When MnFeAs (P4/nmm) (under biaxial strain of +0.5% in the (001) plane) is calculated with PET-OMat-S (machine-learned potential), the energy relative to the unstrained structure is 0.331 meV/atom and the average in-plane stress (tensile positive) is 0.779 GPa.
We ran LDA on ZrGeO4 (R-3m) (+2.4% shear strain between [1-100] and [0001]) and found that its energy relative to the unstrained structure is 0.654 meV/atom and its shear component of the stress tensor is 0.343 GPa.
We ran GFN1-xTB (tight binding) on SnSi₅Ge₆ (P4̄m2) ([110], [001] shear strain component = +1.12%) and found that its energy relative to the unstrained structure is 0.383 meV/atom and its shear component of the stress tensor is 0.457 GPa.
We ran PET-OMAD-S (machine-learned potential) on LaAgSb2 (P4/nmm) (+1.2% biaxial strain in the (100) plane) and found that its energy relative to the unstrained structure is 1.927 meV/atom and its average in-plane stress (tensile positive) is 1.059 GPa.
We ran r2SCAN on In₂Ga₄As₅Sb (P3m1) (under uniaxial strain of +2% in the [112̄0] direction, other dimensions fixed) and found that its energy relative to the unstrained structure is 3.321 meV/atom and its uniaxial stress σ (positive in tension) is 2.131 GPa.
When ScAl3C3 (P63/mmc) (-1% uniaxial strain along [0001]) is calculated with PBEsol, the energy relative to the unstrained structure is 1.114 meV/atom and the uniaxial stress σ (positive in tension) is -3.033 GPa.
When CoNiCu₂ (Imm2) (-1.5% uniaxial strain parallel to [001]) is calculated with EAM (force field), the energy relative to the unstrained structure is 1.560 meV/atom and the uniaxial stress σ (positive in tension) is -2.920 GPa.
We ran PET-OMAD-S (machine-learned potential) on Li5PS4Cl2 (Amm2) (-1% biaxial strain in the (001) plane) and found that its energy relative to the unstrained structure is 0.746 meV/atom and its average in-plane stress (tensile positive) is -0.673 GPa.